| Compound | Symmetry | Case | Functional | Remark | Result |
|---|---|---|---|---|---|
| Au2CuGe4 | R-3m | - | DFT-PBEsol | - | heat of formation 0.04 eV per atom |
| Sn7S6Se | R-3 | on the lattice of Pb7S6Se | mBEEF | - | calculated band gap 0.25 eV |
| Al2 Co3 Nb1 | P4/mmm, #123 | - | DFT (r2SCAN) | - | density ρ 7.400 g/cm3; ⟨d_NN⟩ 2.474 angstrom; unit-cell edge length a 2.781 angstrom; c-axis lattice parameter 9.392 angstrom; mean bond length between the Nb site and its 12 nearest neighbours 2.711 angstrom |
| Pb3 Se1 Te5 Zn3 | P3m1, #156 | same cell size and shape as Cd3Zn3SeTe5 | DFT-PBEsol | - | calculated band gap 0.00 eV |
| La2CuN3 | Immm | - | DFT-PBEsol | - | volume per atom 14.6 Å³/atom |
| TiMnTe4 | C2/m | -1.6% biaxial strain in the (100) plane | r2SCAN+rVV10 | - | magnetic moment 0.56 Bohr magnetons per atom |
| Pb2Zn2STe3 | R3m | - | hybrid DFT (HSE06) | doubtful: it includes the strain energy of another functional's geometry | heat of formation -0.40 eV per atom |
| Ba1 Cd2 | Imma, #74 | - | DFT (r2SCAN) | - | Debye temperature from elastic constants 108.0 K |
| Mg1 Se2 Zn1 | R3m, #160 | - | DFT-PBEsol | - | hole effective mass (harmonic mean over directions) 0.336 m₀ |
| Ba1 O8 Sb2 Si1 | C2/m, #12 | - | hybrid DFT (HSE06) | - | heat of formation -1.91 eV per atom |
| fcc Xe | - | - | PBEsol+D3+SOC | - | hole effective mass (harmonic mean over directions) 1.306 m₀ |
| C5H6N2Se4 | P-1, #2 | under an applied pressure of 6 GPa | r2SCAN+D3(BJ) | - | volume per atom 10.6 Å³/atom |